DFT results

[RPBE] rhombohedral Li₄TaCo₃O₈ (No. 166): maximum atom-resolved spin moment = 2.676 μ_B
[DFT-PBEsol] tetragonal LaCuOSe (No. 129), -1% uniaxial strain along [100] (remark: without LO-TO splitting): highest Γ-point phonon frequency = 443 1/cm
[r²SCAN+D3(BJ)] monoclinic Mo₂SSe₂Te (No. 11), -1.2% biaxial strain in the (001) plane: longest Te–neighbour distance in the first coordination sphere = 2.711 Å, out-of-plane strain normal to (001) = 0.840 %
[DFT-PBEsol] trigonal Cd₃ZnS₂Se₂ (No. 156): electron band mass = 0.09 m0
[DFT-PBE] tetragonal Sr₂HfSnO₆ (No. 87): volume per atom = 13.8 Å³/atom
[HSE06@PBE] tetragonal HfO₂ (No. 137), -1% biaxial strain in the (001) plane: calculated band gap = 6.43 eV; vs measured: unstrained HfO2 (phase not stated): band gap = 5.9 eV
[HSE06@PBE] trigonal ordered Mg₀.₂₅Cd₀.₇₅O (No. 156), +0.5% uniaxial strain along [0001]: calculated band gap = 1.44 eV
[DFT-PBE] monoclinic HfZr₅N₆ (No. 12): volume per atom = 12.1 Å³/atom